According to r2SCAN ΔSCF on r2SCAN+rVV10 geometries, a Br atom (bonded to 3 Co of the surface; one of 3 alike) of reacted SiBr4 (split into BrSi (on Co) and 3 × Br (on Co)) on bare Co(0001) (coverage 1.19 per nm²) (remark: its lab check passed, but had no case like this; other products may be lower) has a Br 3d5/2 core-level binding energy (CLBE, Fermi-level reference, aligned to one measured peak) of 68.96 eV.
According to ωB97M-V//ωB97X-D3(BJ), gaseous FeCpMe(CO)2 (name: dicarbonyl(cyclopentadienyl)(methyl)iron) (remark: not checked against measurements; the double hybrid and the other functionals disagree) has an adiabatic electron affinity of 0.22 eV.
According to harmonic transition-state theory on RPBE//rev-vdW-DF2, the reaction AlH(CH3)2* → Al(CH3)2* + H* on Al-terminated γ-TiAl(110) precovered with 3.7 CH3CH(CH3)O per nm² (slab area 1.37 × 10⁻¹⁴ cm² per cell) (remark: the layer rearranges into a higher form than its reference, and a lower one may exist; the search may have missed a lower arrangement of the layer; the barrier may be far too high, as the top wasn't joined to the reactant; no saddle, as the path falls straight to the products; further bonds break past the saddle) has a log10 k_b (s⁻¹ per site, unit coverages) at 300 °C of -0.6.
According to HSE06, an arsenic dopant on an oxygen site in baddeleyite-type HfO₂ (net defect charge +5, arsenic displaced on relaxation to a quasi-interstitial position by the empty threefold oxygen site) has an interatomic distance between As and the 5th nearest of the oxygen atoms neighboring it or its starting position of 3.26 Å, a k_stretch(As–O) for the 5th closest O to As among those adjacent to it or to its initial site of -0.7 eV/Å², an interatomic distance between As and the 6th nearest of the oxygen atoms neighboring it or its starting position of 3.36 Å, a k_stretch(As–O) for the 6th closest O to As among those adjacent to it or to its initial site of 0.0 eV/Å², an interatomic distance from As to its 3rd nearest Hf among the neighbours of As and of its original site of 3.66 Å and a longitudinal spring constant between arsenic and its 3rd nearest hafnium atom among the neighbors of its relaxed and initial positions of 1.3 eV/Å².
At the optB88-vdW//rev-vdW-DF2 level, bond cleavage in SiH₃Cl* giving SiH₂Cl* + H* on Si-terminated C54-TiSi₂(111) after preadsorption of 5.9 I atoms nm⁻² (slab area 1.36 × 10⁻¹⁴ cm² per cell) (remark: the same calculation in rev-vdW-DF2 missed its lab check on clean surfaces' barriers; the layer has a lower arrangement that the search missed; the saddle has no imaginary mode on a rigid slab; the surface itself rearranges; the layer rearranges into a higher form than its reference, and a lower one may exist; any barrier to entering the layer is left out) shows an energy of the activated complex relative to the reactant in the gas phase of 0.24 eV.
At the r2SCAN molecular dynamics level, the recoil ejection of Cu from the surface of initially bare Cu(111), then modified (added O: 13.7 per nm²) (kick along the outward normal to the Cu atom, which has 4 Cu-Cu and 2 Cu-O bonds to the surface and lies 0.93 Å below the highest atom, 0.66 nm² cell at 0 K, one trajectory after a recoil of 7.974 eV) shows a maximum restoring force F_max on Cu of 2.73 eV/Å, an outward normal displacement of Cu at peak force of 0.50 Å, a trajectory angle to the surface normal upon detachment of the copper of 40 °, an in-plane kinetic energy of Cu on leaving the surface of 0.61 eV, a kinetic energy in the slab upon escape of the copper atom of 0.79 eV and a max atomic displacement (slab atoms, at the time of Cu escape) of 0.59 Å.
At the HSE06 ΔSCF on r2SCAN geometries level, a Zn atom (neighbours O at 2.00, 2.08 and 2.19 Å; H at 1.69 Å; nearest metal Zn at 2.71 Å; 1.69 Å from the defect) at an O vacancy with one H 2.8 Å away (charge -1; as H on metal; the missing O was bonded to 1 Ga and 2 Zn; the metals nearest to the vacant site are Zn at 1.5 Å, Ga at 1.6 Å, Zn at 1.9 Å, Zn at 3.2 Å and Zn at 3.5 Å) in amorphous Ga-Zn mixed oxide with a molar Ga-to-Zn ratio of 1:5 (remark: not checked against measurements; a learned potential made the glass; metals trap two of the electrons, and in HSE06 such forms are almost never as stable as charge +1; without the cell's charged background, about 0.2 eV higher per unit of positive charge) shows a Zn 2p core-level binding energy shift relative to the Zn average in the defect-free film of 0.12 eV.
At the harmonic transition-state theory on RPBE//rev-vdW-DF2 level, the elementary step Hf(NH₃)Br₃* → HfBr₃* + NH₃* on HfN(100) with mixed Hf/N termination shows a log10 of the forward rate coefficient in s⁻¹ at 200 °C of 4.5, a log10 of the forward rate coefficient in s⁻¹ at 300 °C of 5.9 and a log10 of the forward rate coefficient in s⁻¹ at 400 °C of 7.0.
According to LAK on r2SCAN geometries, an O atom (bonded to 2 In and 2 Zn; 3.50 Å from the defect) at an O vacancy (charge +2; the missing O was bonded to 1 In, 1 Ga and 2 Zn; nearest metals Zn at 1.9 Å, Ga at 2.0 Å, Zn at 2.4 Å, In at 2.5 Å and Ga at 3.2 Å) in glassy InGaZnO₄ (remark: such values missed their lab check; a learned potential made the glass) has a ¹⁷O C_Q of 3.77 MHz.
According to r2SCAN with semicore states, an O atom (bonded to 3 In and 1 Zn at 2.00 to 2.28 Å) in amorphous In-Zn oxide (In:Zn = 2:1) (defect-free, quenched sample 6) (remark: such values missed their lab check; a learned potential made the glass) has a ¹⁷O C_Q of 2.31 MHz.
According to LDA, wurtzite AlN with Ca on 8.33% of the cation sites and Ti on 8.33% of the cation sites ((0001) film at -3% biaxial strain, one quasi-random Al40Ca4Ti4N48 cell, lowest unconstrained path found for polarization reversal in 48 formula units) (remark: not checked against measurements) has a polarization switching barrier of 90.7 meV per formula unit.
At the optB88-vdW//rev-vdW-DF2 level, the reaction Cu(dmap)2* → Cu(CH3N(CH3)CH2C(CH3)O)(dmap)* + H* on Al-terminated θ-CuAl2(001) precovered with 5.5 C2H5 per nm² (1.83 nm² cell, dmap: 1-dimethylamino-2-propoxide) (remark: the same calculation in rev-vdW-DF2 missed its lab check on clean surfaces' barriers; the surface itself rearranges; the layer rearranges into a higher form than its reference, and a lower one may exist; the clean surface was searched harder than the layer) shows an E_TS(covered) − E_TS(clean), both relative to the gas phase of 4.52 eV.
According to binary-encounter-Bethe (BEB) theory on G0W0 levels//ωB97X-D3(BJ), gaseous AlH(OH)2 (name: hydridodihydroxoaluminium) (remark: not checked against measurements) has a total ionization cross section at an incident electron energy of 15 eV of 0.721 Å², a total ionization cross section at an incident electron energy of 20 eV of 2.24 Å², a total ionization cross section at an incident electron energy of 30 eV of 4.46 Å², a total ionization cross section at an incident electron energy of 50 eV of 6.44 Å², a total ionization cross section at an incident electron energy of 70 eV of 6.98 Å² and a total ionization cross section at an incident electron energy of 100 eV of 6.96 Å².
At the r2SCAN level, Be-doped cubic BN (F-43m) with 3.12% of the B sites substituted (2.7×10²¹ cm⁻³) (neutral dopants in a periodic supercell, undoped r2SCAN lattice parameters, without SOC) (remark: not checked against measurements) shows a distance of E_F below the VB edge of 0.287 eV and an E_C − E_F of 5.250 eV.
According to LAK on r2SCAN geometries, wurtzite CdSe (P63mc) with an I-for-Se substitution level of 2.78%, 4.9×10²⁰ per cm³ (non-SOC calculation, ordered array of charge-neutral dopants, undoped r2SCAN+rVV10 cell parameters) (remark: the same calculation in HSE06 missed its lab check) has a c-axis optical effective mass of the undoped host at the same electron density in the rigid-band approximation of 0.317 m_e and a m*_opt ⊥ c (undoped host, rigid bands, same n) of 0.349 m_e.
At the r2SCAN molecular dynamics level, one impact of a neutral 5 eV H atom on Si(100)-(2×1) with H-saturated dimers (1 H on each dimer Si) (0° incidence, line of flight 1.92 Å from Si located 1.2 Å under the top and 0.14 Å from Si located 2.5 Å under the top, surface temperature 0 K, depths relative to the host's highest atom, below positive) (remark: one trajectory, not a mean) shows a potential energy change at 12.9 fs of 4.52 eV, a potential energy change at 13.2 fs of 4.58 eV, a potential energy change at 18 fs of -0.57 eV, a potential energy change at 24.4 fs of 0.36 eV, a potential energy change at 31.1 fs of 0.52 eV and a potential energy change at 35.6 fs of 0.57 eV.
At the rev-vdW-DF2 level, the band of the symmetric N-C stretch of CH3 bonded to N (mixed with the rock of CH3 bonded to N; the higher in wavenumber of 2 such; one mode per cell) at the reacting site after the step SiMe2(NMe2)2 → SiMe2(NMe2)* + NMe2* on (0001)-oriented α-Al₂O₃ with a bare surface (computational cell 1.4 nm² in area) (remark: such values missed their lab check in r2SCAN+rVV10; other bonds also changed, which the equation doesn't show; the product may have lower forms) shows a harmonic wavenumber of 973 cm-1.
According to r2SCAN, a free-standing 1.75 nm thick (100) film of CoSi in P213 (32 atomic layers, both faces Co/Si-terminated and cut 0.87 Å above the next Co/Si layer, with 5.2 F atoms/nm² adsorbed in an ordered layer on the top face, 300 K, current along the more conductive in-plane <100> axis, by projection on atomic spheres) (remark: magnetic here, unlike the bulk, perhaps spuriously; functionals differ widely on its moments) has a layer-resolved ballistic conductance fraction (layer 24 from the top, Co plane) of 6.0 %, a layer-resolved ballistic conductance fraction (layer 25 from the top, Co plane) of 6.5 %, a layer-resolved ballistic conductance fraction (layer 26 from the top, Si plane) of 0.5 %, a layer-resolved ballistic conductance fraction (layer 27 from the top, Si plane) of 0.4 %, a layer-resolved ballistic conductance fraction (layer 28 from the top, Co plane) of 6.1 % and a layer-resolved ballistic conductance fraction (layer 29 from the top, Co plane) of 11.2 %.
At the PBEsol level, the band of the bend of OH bonded to Si (mixed with the Si-O stretch of OH bonded to Si; motion of the slab's own bonds; the lower in wavenumber of 2 such; one mode per cell) at the reacting site before the step O-SiMe3* + HfCl4 → O-HfCl3* + SiMe3Cl (earlier: SiMe3(NMe2) binds at O-H and loses NMe2 as HNMe2) on SiO₂(101) (α-cristobalite, 4.9 single silanols/nm²) (computational cell 1.6 nm² in area) (remark: not checked against measurements; rough, from few k-points) shows an I_IR per cell (in-plane, x + y) of 44 km/mol.
At the r2SCAN level, the recoil ejection of Br from the surface of initially clean Al(110) with 1.1 Br atoms added per nm² (0.90 nm² slab at 0 K, outermost Br launched along the outward normal, 1 bond to substrate Al) (remark: this method missed its lab check on differences between elements' cohesive energies) shows a neutral Br removal energy at frozen geometry of 3.37 eV.
At the r2SCAN level, a freestanding nanowire (growth direction [010], diameter 0.79 nm) of Ru₂Si in No. 62 (15 atoms per unit cell, composition Ru₁₀Si₅, T = 300 K, transport along the wire axis, projected onto atomic spheres) (remark: magnetic here, unlike the bulk, perhaps spuriously; functionals differ widely on its moments) shows a ballistic conductance fraction at undercoordinated sites of 95.0 %.
According to r2SCAN ΔSCF on r2SCAN+rVV10 geometries, an O atom (bonded to Ru) of intact adsorbed RuO4 on In₀.₅Ga₀.₅As(110) (clean surface) (coverage 0.69 × 10¹⁴ cm⁻²) (remark: not checked against measurements; the alloy is an ordered stand-in; a bond of the surface opens; less sure, as electrons probably drifted into a level that the hole pulls down) has an O 1s core-electron binding energy shift (ΔCEBE) relative to O bound to Ru in an isolated RuO₄ molecule of -3.32 eV and a final-state contribution to the O 1s core-level shift relative to O bonded to Ru in gas-phase RuO₄ of -2.84 eV.
At the r2SCAN+rVV10 level, polar o-Hf₀.₅Zr₀.₅O₂ with 3.12% of the cations replaced by Sr and 1.56% of the O sites left vacant as compensation (film constrained in plane to the (001) net of the polar phase, biaxially strained by +3%, own lowest-energy orientation, alloy modeled by one Zr₁₆Hf₁₅SrO₆₃ SQS) (remark: not checked against measurements) shows an energy above the polar Pca2_1 film of -26.1 meV per formula unit.
According to r2SCAN+rVV10, Ca- and Ta-codoped o-Hf₀.₅Zr₀.₅O₂ (Pca2₁), Ca at 6.25% and Ta at 12.5% of the cation sublattice (zero external stress, random alloy modelled by one Hf₁₃Zr₁₃Ta₄Ca₂O₆₄ SQS) has an effective coordination number around Ta of 6.5, an average bond distance of Ta to its bonded neighbors of 2.043 Å, an effective coordination number around Hf of 6.7, an average bond distance of Hf to its bonded neighbors of 2.129 Å, an effective coordination number around Zr of 6.6 and an average bond distance of Zr to its bonded neighbors of 2.140 Å.